Simulation summary

## amorphous SiO2, one CO molecule, at one cell's bottleneck, in a ring of 7 Si and 7 O atoms, centred 2.09 Å from the nearest atom of the undisturbed glass, closest contact C to O 2.57 Å
r2SCAN+rVV10 results
remark: not checked against measurements; a learned potential made the glass
barrier to permeation (highest point of the easiest path through the glass, relative to the free gas): 0.69 eV
barrier to diffusion (highest point of the easiest path through the glass, relative to the lowest site): 0.99 eV
zero-point correction to the barrier to permeation: 0.05 eV